Computed values

## Ba2AlTaO6 [P4/mmm]
PBE0 results
calculated bandgap: 2.97 eV